Calculated properties

DFT (r2SCAN) predicts that molybdenum substituting for tungsten (MoW) (3-fold site) in trigonal AlWNb2C2 (P3m1) (site fraction 1/8) (remark: doubtful: the cells may differ in a second way, such as a distortion that only some of them made, so their differences needn't come from the stated change) has a substitution energy of -0.45 eV.
DFT-PBEsol gives a film with its surfaces parallel to the (10-10) planes of AuIr2Y3Mg3 (about 13 Å thick, orientation given in the ordered crystal's axes, with scandium in place of the outermost yttrium) an average nearest-neighbour interatomic distance of 2.715 angstrom, a distance between the outermost atomic planes of 10.97 angstrom and a nearest-neighbor distance between a substituted site and the rest of the film of 2.551 angstrom.
MACE-MPA-0 (machine-learned potential) gives orthorhombic Rh2Cr (Cmcm) (remark: without LO-TO splitting) an ω_max(Γ) of 239 cm⁻¹.
rVV10 gives bismuth substituting for tellurium (BiTe) (site 5 of 10) in monoclinic WTa4Te10 (Cm) (site fraction 1/30) a near-Fermi-level density of states (DOS, window half-width ≈ 0.4 eV) of 0.641 states/eV per atom.
r2SCAN+SOC gives silicon substituting for indium (SiIn) (site 5 of 5) in monoclinic AlIn5As6 (Pm) (site fraction 1/10) (remark: doubtful) a substitution energy of 1.45 eV.
hybrid DFT (HSE06) gives calcium substituting for silver (CaAg) (site 2 of 2) in orthorhombic silver tetrathiophosphate (Pmn2_1) (site fraction 1/12) (remark: doubtful: it includes the strain energy of another functional's geometry) a substitution energy of -1.57 eV.
r2SCAN+rVV10 gives nitrogen substituting for sulfur (NS) (next to 4 Sc and 2 Sn) in tetragonal SnSc2S4 (P4/mmm) (doped with 12.5% nitrogen) a near-Fermi-level density of states (DOS, window half-width ≈ 0.4 eV) of 0.251 states/eV per atom.
DFT (r2SCAN) gives a neutral zirconium vacancy (VZr) (15-fold site) in orthorhombic AlZr3O (Cmcm) (30-atom simulation cell) a near-Fermi-level density of states (DOS, window half-width ≈ 0.4 eV) of 0.610 states/eV per atom.
mTASK gives a (010)-oriented orthorhombic MoW2 surface (Cmcm) (13.3 Å thin film) a calculated energy band gap of 0.00 eV.
DFT-PBEsol predicts that a (100)-oriented tetragonal Ir2Mg2Si surface (P4/mbm) (6.1 Å thin film) has a work function Φ of 3.98 eV.
PBEsol+DMFT predicts that Zr6RhSn (Pm-3) has a max. long-lived d moment (PM state) of 0.014 Bohr magnetons and a largest unscreened (instantaneous) d-shell local moment of 1.261 Bohr magnetons.
hybrid DFT (HSE06) predicts that germanium substituting for carbon (GeC) (next to 6 Zr) in trigonal ordered Hf0.5Zr1.5AlC (P3m1) (site fraction 1/8) (remark: doubtful: it includes the strain energy of another functional's geometry) has a substitution energy of 3.21 eV.
r2SCAN-L gives a neutral zirconium vacancy (VZr) (next to 3 C and 3 N) in monoclinic Zr8C3N4 (C2/m) (relative to the pure elements, supercell of 30 atoms) (remark: doubtful: it includes the strain energy of another functional's geometry) an E_form of 5.96 eV.
Experiment gives InTe (tetragonal, I4/mcm) a density of 6.29 g/cm³. DFT-PBEsol predicts that orthorhombic indium monotelluride (Pnnm) has a D_calc of 6.932 g cm⁻³, an average nearest-neighbour interatomic distance of 2.918 angstrom, a length of lattice vector a of 4.390 angstrom, a unit-cell edge length b of 12.06 angstrom, a lattice constant c of 4.389 angstrom and an average distance between Te and its 3 nearest neighbours of 3.046 angstrom.
DFT (r2SCAN) predicts that a neutral molybdenum vacancy (VMo) in tetragonal Co2MnMo (P4/mmm) (32-atom simulation cell) (remark: doubtful) has a near-Fermi-level density of states (DOS, window half-width ≈ 0.4 eV) of 0.837 states/eV per atom, a spin polarization P close to the Fermi level of -14.03 %, a total magnetic moment per cell of 19.76 Bohr magnetons and a max. atomic spin moment ms of 3.369 Bohr magnetons.
DFT-PBEsol gives the (010) surface of Cr5Fe3 (Cmmm) (3.9 Å film) (remark: doubtful: the cells may be in different spin or electronic states, so their differences needn't come from the stated change) a magnetic moment of 0.88 μB/atom.
DFT-PBEsol predicts that the (010) surface of Na6CdGe2 (C2/m) (10.4 Å film) has a work function Φ of 3.15 eV.
optB88-vdW predicts that the neutral selenium self-interstitial (Se_{i}) in trigonal Zn5MgSe2Te4 (P3m1) (relative to the pure elements, supercell of 36 atoms) (remark: doubtful: it includes the strain energy of another functional's geometry) has an E_form of 1.35 eV.
DFT-PBEsol gives the (10-10) surface of Y6MoSb2 (P-62m) (7.0 Å film) a work function Φ of 3.08 eV.
MACE-MPA-0 (machine-learned potential) predicts that tetragonal PtFeTi2Sb2 (I-42d) has an atomic volume of 18.1 Å³/atom.
PET-OMAD-S (machine-learned potential) gives orthorhombic ordered Y3RhAl2.5In0.5Ge2 (Amm2) a B0 of 90 GPa.
HISS gives the (001) surface of ScZrGe (P4/nmm) (7.5 Å film) a near-Fermi-level density of states (DOS, window half-width ≈ 0.2 eV) of 0.262 states/eV per atom.
MS-B86bl gives a (10-10)-oriented hexagonal Al2MgB6 surface (P6/mmm) (9.1 Å thin film) a near-Fermi-level density of states (DOS, window half-width ≈ 0.2 eV) of 0.197 states/eV per atom.
DFT-PBEsol gives Pb4S3Se (P21/m) (remark: doubtful) an effective mass of electrons of 0.14 m_e.
DFT-PBEsol predicts that Au2Sn2Sb (Cmc21) has a near-Fermi-level density of states (DOS, window half-width ≈ 0.4 eV) of 0.389 states/eV per atom.
PET-MAD-S 1.6 (machine-learned potential) gives orthorhombic Sn2Sc3Zr3 (Fmmm) a B0 of 76 GPa.
r2SCANh predicts that AgAuIn2O4 (P2/m) has an atomic volume of 14.6 Å³/atom.
optPBE-vdW gives the (10-10) surface of Hf2Co3Ge (P63/mmc) (4.3 Å film) a near-Fermi-level density of states (DOS, window half-width ≈ 0.2 eV) of 1.139 states/eV per atom.
DFT (LDA) gives a (11-20)-oriented hexagonal AlAuTi surface (P6_3/mmc) (8.8 Å thin film) a work function Φ of 4.81 eV.
DFT (LDA) predicts that vanadium substituting for tin in a sheet of Sn2TiS6 (doped with 12.5% vanadium) (remark: doubtful: the moment doesn't fit the electron count, so bands are partly filled on this k-mesh) has a calculated width of the largest electronic gap close to EF of 0.298 eV and a calculated E_gap (HOMO-LUMO) of 0.000 eV.
PBEsol+U+SOC gives CaPuO4 (R-3m) a magnetic moment of 0.27 μB/atom.
DFT (r2SCAN) gives a (100)-oriented monoclinic Ni2Ge3O8 surface (C2/m) (14.1 Å thin film) a surface energy σ of 0.64 J m-2.